- Fe3Ni7 [C2/m, No. 12], +4.5% biaxial strain parallel to (001), zero out-of-plane strain: r²SCAN DOS within ~0.2 eV of E_F 0.585 states/eV per atom, spin polarisation of the electronic states near the Fermi level -52.46 %, maximum site-projected spin moment 3.293 Bohr magnetons, elastic strain energy 57.99 meV atom⁻¹, average in-plane stress (tensile positive) 16.87 GPa
- Ce3Ni2B2N3 [I4/mmm, No. 139], +1% biaxial strain parallel to (001), zero out-of-plane strain: r²SCAN DOS within ~0.2 eV of E_F 1.020 states/eV per atom, elastic strain energy 3.468 meV atom⁻¹, average in-plane stress (tensile positive) 3.971 GPa
- Rb2Te5 [C2/m, No. 12]: r²SCAN volume 40.3 Å³ per atom
- UPSe [P4/nmm, No. 129]: LDA DOS within ~0.2 eV of E_F 2.098 states/eV per atom, spin polarisation of the electronic states near the Fermi level 74.36 %, maximum site-projected spin moment 1.834 Bohr magnetons; vs expt.: ordered moment 1.4 μB (ZrSiS type, for U)